Simulation summary

Formula, Symmetry, System, Method, Remark, Lowest Γ-point phonon frequency excluding acoustic modes (imaginary reported as negative) [cm⁻¹]
N5 Nb4, I4/m, +1.5% uniaxial strain along [100], HSE06 hybrid DFT, -, 115.6
La3 O1 Zn1, Pm-3m, -, DFT (PBEsol), -, 61.25
Mn2 Mo1, I4/mmm, -, r2SCAN meta-GGA, doubtful, 172.1
L12 Pt3Ni, Pm-3m, +6.75% shear strain between [110] and [001], MACE-MPA-0 (machine-learned potential), -, 101.1